{"formula": "H-covered Si(001)-2×1", "case": "band of the rock of SiH2 bonded to two Si (one mode per cell) at the reacting site before the step H* + H* → H2(g) (with one atom from each of two neighbouring top atoms that aren't dimerised (SiH-H and SiH-H); each site atom also has an outer H), 2.4 nm² cell", "xc": "GGA-PBEsol", "remark": "less sure, as it couples to atoms that were held", "harmonic wavenumber [cm-1]": 356}
{"formula": "m-zirconium oxide", "case": "N–Sc complex (N_O–Sc_Zr), charge +4, at a 3-fold site of O, C1 symmetry, local vibrational mode: the 2nd highest of 2", "xc": "HSE06 at r2SCAN's lattice", "remark": "its lab check passed, but had no case like this; the structure may be metastable in r2SCAN", "harmonic wavenumber (72-site cell, one k-point) [cm-1]": 984}
{"formula": "β-Si3N4(0001) with no adsorbed species", "case": "band of the antisymmetric N-C stretch of CH3 bonded to N (mixed with the rock of CH3 bonded to N; one mode per cell) at the reacting site after the step SiMe3(NMe2) → SiMe3* + NMe2*, 1.5 nm² surface cell", "xc": "rev-vdW-DF2", "remark": "such values missed their lab check in r2SCAN+rVV10; the product may have lower forms", "harmonic wavenumber [cm-1]": 1163}
{"formula": "cubic gallium(III) arsenide", "case": "N interstitial, charge -1, Cs symmetry, local vibrational mode: the 2nd highest of 3", "xc": "PBEsol at r2SCAN's lattice", "harmonic wavenumber (64-site cell, one k-point) [cm-1]": 605}
{"formula": "AlN(10-10), with one OH on each top Al and one H on each top N", "case": "band of the bend of NH bonded to three Al (the lower in wavenumber of 2 such; one mode per cell) at the reacting site after the step O-H* + HfCl4 → O-HfCl3* + HCl, 0.9 nm² cell", "xc": "GGA-PBEsol", "remark": "the product may have lower forms", "harmonic wavenumber [cm-1]": 926}
{"formula": "zinc-blende SiGe", "sg": "F-43m", "case": "interstitial O next to interstitial O, an ordered alloy, charge 0, Cs symmetry, local vibrational mode: the 2nd highest of 7, mainly a stretch of Si-O", "xc": "RPBE at r2SCAN's lattice", "harmonic wavenumber (64-site cell, one k-point) [cm-1]": 879}
{"formula": "(101)-oriented alpha-cristobalite SiO2 with 4.9 Q3 Si-OH surface sites per nm²", "case": "band of the O-H stretch of OH bonded to Hf (one mode per cell) at the reacting site after the step Hf-O-H* + AlMe3 → Hf-O-AlMe2* + CH4 (earlier: HfCl4 binds at O-H and loses Cl as HCl, then H2O replaces the grafted group's Cl with OH, releasing HCl (three times)), 1.6 nm² surface cell", "xc": "rev-vdW-DF2", "remark": "such values missed their lab check in r2SCAN+rVV10; the product may have lower forms", "harmonic wavenumber [cm-1]": 3736}
{"formula": "hydroxylated monoclinic HfO2(-111), with 2.3 terminal OH and 2.3 bridging OH per nm²", "case": "band of the symmetric Mo-F stretch of F bonded to Mo (one mode per cell) at the reacting site after the step O-H* + MoF6 → O-MoF5* + HF, 1.3 nm² cell", "xc": "rev-vdW-DF2", "remark": "such values missed their lab check in r2SCAN+rVV10; other bonds also changed, which the equation doesn't show; the product may have lower forms", "harmonic wavenumber [cm-1]": 676}
{"formula": "diamond-cubic germanium", "sg": "Fd-3m", "case": "B–O complex (B_Ge–O_i), at the measured lattice, charge -1, C1 but nearly Cs symmetry, local vibrational mode: the 2nd highest of 5, shared by the defect's O and B", "xc": "HSE06", "harmonic wavenumber (64-site cell, one k-point) [cm-1]": 598}
{"formula": "amorphous InGaZnO4 surface with 6.9 OH groups per nm²", "case": "band of the symmetric W-O stretch of O bonded to Ga and W (mixed with the Ga-O stretch of O bonded to Ga and W; one mode per cell) at the reacting site after the step O-H* + O-WF5* → (O)2WF4* + HF (earlier: WF6 binds at O-H and loses F as HF), 1.2 nm² surface cell", "xc": "GGA-PBEsol", "remark": "such values missed their lab check in r2SCAN+rVV10; one small patch, and a learned potential made the glass; the product may have lower forms", "harmonic wavenumber [cm-1]": 888}
{"formula": "zinc-blende indium(III) phosphide", "case": "Be–vacancy complex (Be_In–Va_P), charge 0, Cs symmetry, local vibrational mode: the 3rd highest of 9", "xc": "r²SCAN", "remark": "less sure, as it changed much with one k-point; may lie within the host's longitudinal optical band", "harmonic wavenumber [cm-1]": 347}
{"formula": "clean Mo(110) surface", "case": "band of the Al-O stretch of O bonded to Al, C and two Mo (mixed with the skeletal bend at O bonded to Al, C and two Mo; skeletal bend at Mo bonded to Al, 10 Mo and O; the higher in wavenumber of 2 such; one mode per cell) at the reacting site after the step AlMe2(OiPr) → AlMe(OiPr)* + Me*, 1.1 nm² surface cell", "xc": "rev-vdW-DF2", "remark": "such values missed their lab check in r2SCAN+rVV10; the product may have lower forms", "harmonic wavenumber [cm-1]": 465}